PBE+D3(BJ) gives ordered In0.75Ga0.25Se0.5S0.5 in P3m1, #156 (-4.5% biaxial strain in the (0001) plane, other dimensions held) a calculated band-gap energy of 1.2 eV. DFT-PBEsol predicts that Ru2Si in P63/mmc, #194 (at 16 GPa) has a calculated band-gap energy of 0.0 eV.